First-principles data

GaAl2N3 [P3m1, no. 156], biaxial ε∥ = -1%, (0001) plane by PBEsol on HSE06 bands with spin–orbit coupling => μn (directional avg., T = 300 K) 469.5 cm²/Vs, average electron mobility in the strained plane at 300 K 453.5 cm²/Vs, electron drift mobility at 300 K, perpendicular to the strain plane 501.5 cm²/Vs, hole mobility μh at 300 K (averaged over directions) 31.31 cm²/Vs, ⟨μh⟩ in the strained plane (300 K) 46.06 cm²/Vs, 300 K hole mobility in the direction normal to the strained plane 1.809 cm²/Vs
B3 BeTe, at 2 GPa by PBEsol on HSE06 bands with spin–orbit coupling => μn (directional avg., T = 300 K) 544.5 cm²/Vs, hole mobility μh at 300 K (averaged over directions) 757.1 cm²/Vs; vs expt.: BeTe (zincblende, F-43m) at ambient pressure: hole mobility 20 cm²/(V s) (298 K)
B3N2As [I-4m2], -0.8% biaxial strain in the (001) plane by PBEsol on HSE06 bands with spin–orbit coupling => μn (directional avg., T = 300 K) 474.0 cm²/Vs, average electron mobility in the strained plane at 300 K 423.8 cm²/Vs, electron drift mobility at 300 K, perpendicular to the strain plane 574.4 cm²/Vs, hole mobility μh at 300 K (averaged over directions) 91.31 cm²/Vs, ⟨μh⟩ in the strained plane (300 K) 135.0 cm²/Vs, 300 K hole mobility in the direction normal to the strained plane 3.872 cm²/Vs
zinc-blende BP, at 10 GPa by PBEsol on HSE06 bands with spin–orbit coupling => μn (directional avg., T = 300 K) 1250 cm²/Vs, hole mobility μh at 300 K (averaged over directions) 932.6 cm²/Vs; vs expt.: BP (sphalerite, F-43m) at ambient pressure: hole mobility 70 cm²/(V s) (300 K, low-temperature form); BP (zincblende, F-43m) at ambient pressure: electron mobility 40 cm²/(V s) (300 K, approximate)